crystal; theory; remark; closest Cu separation at the diffusion saddle point (lowest-barrier hop) [Å]; adatom height at the transition state of the easiest hop, relative to the clean surface's outermost atom [Å]; Bader charge at the saddle point for the most favorable hop [e]; size of the adatom's Hirshfeld spin moment at the activated state of the easiest hop [Bohr magnetons]
isolated Mo adatom on Cu(100) with 25% Ta in the top layer; r2SCAN+rVV10; "a lower site may have been missed; the added element's arrangement is assumed"; 2.39; 1.34; -0.17; 0.00